Calculated properties

MgHgS2, (010) film, about 9 Å thick (on the ordered crystal's own axes) by PBEsol => length of lattice vector a 7.041 angstrom, unit-cell edge length b 7.097 angstrom, mean NN distance 2.416 angstrom, thickness between the outermost atoms 8.009 angstrom